Simulation summary

According to harmonic transition-state theory on optB88-vdW//rev-vdW-DF2, the reaction Rh(MeCp)* + O* → Rh(cyclo[C(CH2)CHCHCHCH])* + OH* on Rh(111) (remark: the same calculation in rev-vdW-DF2 missed its lab check on barriers; an adsorbate's ring lies on the surface, and has nearly left its metal; the barrier may be too low, as DFT didn't follow the whole path) has a log10(k$_{rev}$/s⁻¹) at 300 °C, per site at unit coverages of 5.9.
According to harmonic transition-state theory on r²SCAN+rVV10//rev-vdW-DF2, HCOOH(a) → HCO(a) + OH(a) on Ru(0001) precovered with 5.9 × 10¹⁴ CO/cm² (1.02 nm² surface supercell) (remark: the same calculation in rev-vdW-DF2 missed its lab check on clean surfaces' barriers; an adsorbed state may be short-lived) has a log10(k$_{rev}$/s⁻¹) at 300 °C, per site at unit coverages of 4.3.
According to harmonic transition-state theory on RPBE//rev-vdW-DF2, the reaction Ir(CH2CHCHCH2)(Cp)* + O* → Ir(cyclo[CCHCHCHCH])(CH2CHCHCH2)* + OH* on Ir(100) (remark: an adsorbate's ring lies on the surface, and has nearly left its metal) has a log10(k$_{rev}$/s⁻¹) at 300 °C, per site at unit coverages of -18.5.
At the harmonic transition-state theory on RPBE//rev-vdW-DF2 level, the reaction Si3H8* → SiH3SiH2* + SiH3* on Si-terminated PtSi(011) (axes b < a < c) precovered with 5.1 F per nm² (1.58 nm² surface supercell) (remark: the barrier may be too high, as the path starts above the reactants' lowest state; the surface itself rearranges; the layer rearranges into a higher form than its reference, and a lower one may exist) shows a log10(k$_{rev}$/s⁻¹) at 300 °C, per site at unit coverages of -16.0 and a log10 of the reactive sticking probability at 300 °C, assuming no blocking by the layer of -39.9.
According to harmonic transition-state theory on r²SCAN+rVV10//rev-vdW-DF2, the dissociation of MoOCl$_{3}$* into MoOCl$_{2}$* and Cl* on the Si-terminated Mo$_{3}$Si(110) surface precovered with 17.7 Si atoms/nm² (1.35 nm² surface supercell) (remark: the same calculation in rev-vdW-DF2 missed its lab check on clean surfaces' barriers; the surface itself rearranges; the layer rearranges into a higher form than its reference, and a lower one may exist; the search may have missed a lower arrangement of the layer; only an estimate, as no saddle converged) has a log10(k$_{rev}$/s⁻¹) at 300 °C, per site at unit coverages of 5.7 and a reactive sticking coefficient at 300 °C (log10) of 0.0.
At the harmonic transition-state theory on RPBE//rev-vdW-DF2 level, the elementary step CHNH* → CH* + NH* on NiAl(110) (Al/Ni termination) precovered with 5.3 Al(CH$_{3}$) per nm² (0.94 nm² surface supercell) (remark: an adsorbed state may be short-lived) shows a log10(k$_{rev}$/s⁻¹) at 300 °C, per site at unit coverages of 1.4.
According to harmonic transition-state theory on RPBE//rev-vdW-DF2, the elementary step Ta(CH$_{3}$)$_{2}$(NH$_{2}$)Cl$_{2}$* → Ta(CH$_{3}$)$_{2}$(NH)Cl$_{2}$* + H* on the N-terminated (10$\bar{1}$1) surface of ε-phase TaN (remark: the barrier may be far too high, as the path may not begin at the reactant's lowest pose) has a log10(k$_{rev}$/s⁻¹) at 300 °C, per site at unit coverages of -4.5.
At the harmonic transition-state theory on RPBE//rev-vdW-DF2 level, the reaction AlH(CH3)2* → AlH(CH3)* + CH3* on Al/Sc-terminated Al3Sc(111) precovered with 2.5 (MeCp) per nm² (2.03 nm² surface supercell) (remark: the surface itself rearranges; may include a further rebuilding of the surface) shows a log10(k$_{rev}$/s⁻¹) at 300 °C, per site at unit coverages of 7.6 and a log10 of the reactive sticking probability at 300 °C, assuming no blocking by the layer of -11.4.
According to harmonic transition-state theory on rev-vdW-DF2, the reaction Si3H8* → SiH3SiH2* + SiH3* on Ni-terminated δ-Ni2Si(100) (axes b < a < c) precovered with 2.9 PF3 per nm² (1.05 nm² surface supercell) (remark: this method missed its lab check on clean surfaces' barriers; the layer rearranges into a higher form than its reference, and a lower one may exist; the barrier may be too low, as DFT didn't follow the whole path) has a log10(k$_{rev}$/s⁻¹) at 300 °C, per site at unit coverages of 0.0 and a log10 of the reactive sticking probability at 300 °C, assuming no blocking by the layer of 0.0.